We ran SevenNet-l3i5 (machine-learned potential) on La2ScAlO6 (space group P4/mcc) and found that its maximum zone-centre vibrational frequency of the computational cell is 770.2 cm⁻¹ and its relative energy E_rel (reference: I4/m ordering) is 15.68 meV/atom.
We ran PET-OMat-S (machine-learned potential) on In2MnTe4Zr (space group I-42m) and found that its maximum zone-centre vibrational frequency of the computational cell is 226.9 cm⁻¹.